First-principles data

1. W5MoIr5Cu (Pm), Re substituting for W (site 5 of 5), 1 in 10: MACE-MPA-0 (machine-learned potential) substitution energy -0.06 eV
2. Cd₂HgZn₃S₆ (P3m1), substitutional Cl on the S site (Cl(S)) (next to 1 Hg and 3 Zn), 1-in-18 replacement: r²SCAN (remark: doubtful) substitution energy 1.02 eV
3. SnZrNb₂S₈ (P3m1), substitutional Cu on the Sn site (Cu(Sn)), 1-in-4 replacement: rev-vdW-DF2 (remark: doubtful: it includes the strain energy of another functional's geometry) substitution energy 1.85 eV
4. In₄GaAl₂P₇ (Imm2), substitutional Se on the P site (Se(P)) (site 3 of 7), 1-in-14 replacement: optB88-vdW (remark: doubtful: it includes the strain energy of another functional's geometry) substitution energy 0.47 eV
5. zeta′-Au₅Sn, substitutional Pd on the Sn site (Pd(Sn)), 1-in-4 replacement: HSE06 (remark: doubtful: it includes the strain energy of another functional's geometry) substitution energy 0.09 eV
6. NaReF₆ (Fm-3m), substitutional Mo on the Re site (Mo(Re)), 1-in-4 replacement: PBEsol substitution energy -2.25 eV
7. Ga₃Al₂B₃P₈ (P222), substitutional Ge on the Ga site (Ge(Ga)) (site 2 of 2), 1-in-6 replacement: HSE06 (remark: doubtful: it includes the strain energy of another functional's geometry) substitution energy 1.76 eV
8. NiSi2 (Fm-3m), Na substituting for Ni, 1 in 8: rMS-RPBEl substitution energy 5.02 eV
9. Y6As5S (C2/m), La substituting for Y (site 2 of 2), 1 in 18: HSE06 (remark: doubtful: it includes the strain energy of another functional's geometry) substitution energy 0.15 eV
10. Ca₅Pt₂ (P-1), substitutional Sc on the Ca site (Sc(Ca)) (10-fold site), 1-in-20 replacement: MACE-MPA-0 (machine-learned potential) substitution energy 0.26 eV
11. HfZrAg (P4/nmm), Zn substituting for Ag, 1 in 8: r²SCAN substitution energy -0.17 eV
12. stannite Cu₂HgSiTe₄, substitutional Pb on the Cu site (Pb(Cu)), 1-in-10 replacement: MS1 (remark: doubtful: it includes the strain energy of another functional's geometry) substitution energy 1.38 eV
13. Ba₂LaNbO₆ (C2/m), substitutional Sb on the Nb site (Sb(Nb)), 1-in-4 replacement: vdW-DF (remark: doubtful: it includes the strain energy of another functional's geometry) substitution energy 5.75 eV
14. Y2Cu6Al (P-3m1), Sc substituting for Y, 1 in 6: r2SCAN+SOC substitution energy 0.13 eV
15. InGeTe (R-3m), substitutional Al on the In site (Al(In)), 1-in-8 replacement: HSE06+D3(BJ) substitution energy -0.27 eV
16. InSbSe₄ (P2/m), substitutional Br on the Se site (Br(Se)) (next to 2 In, 1 Sb and 1 Se), 1-in-16 replacement: HSE06+D3(BJ) (remark: doubtful: it includes the strain energy of another functional's geometry) substitution energy -1.60 eV
17. CdHg₃Se₄ (I-42m), substitutional Ga on the Cd site (Ga(Cd)), 1-in-4 replacement: r2SCAN+SOC (remark: doubtful: it includes the strain energy of another functional's geometry) substitution energy 0.45 eV
18. Mg₂LaSi₂ (P4/mmm), substitutional Pb on the Si site (Pb(Si)), 1-in-16 replacement: HSE06 substitution energy 0.85 eV
19. Sc₄Pd₂AuGa (R-3m), substitutional Sn on the Ga site (Sn(Ga)), 1-in-4 replacement: PBEsol substitution energy -0.02 eV
20. CdO (P3m1), substitutional Zn on the Cd site (Zn(Cd)) (site 2 of 6), 1-in-24 replacement: r2SCAN+D3(BJ) substitution energy -0.75 eV
21. LaPS (Pnma), substitutional Sb on the P site (Sb(P)), 1-in-8 replacement: r2SCAN+D3(BJ)-ATM substitution energy 0.55 eV
22. MgCd2Hg2Te5 (F222), Bi substituting for Te (next to 4 Hg), 1 in 15: r²SCAN substitution energy 1.42 eV
23. A15 Mo3Si (Pm-3n), Au substituting for Si, 1 in 8: HSE06 substitution energy 2.22 eV
24. SnPSe₃ (P2₁/c), substitutional Si on the Sn site (Si(Sn)), 1-in-8 replacement: LDA substitution energy 1.20 eV